Simulation summary

[As(C$_{2}$O$_{4}$)(OH)$_{2}$]− in water, seesaw, singlet, ligand bound by 2 carboxyl O; ligand, in any protonation state: oxalate by B3LYP-D4/C-PCM with 12 explicit outer waters => mean As–O_carboxyl distance 2.292 Å, average As–O distance to the hydroxo ligands 1.796 Å, hydrogen-bond number N$_{HB}$ (donor: solute, acceptor: outer waters) 2, n$_{HB}$ accepted from outer-shell waters 7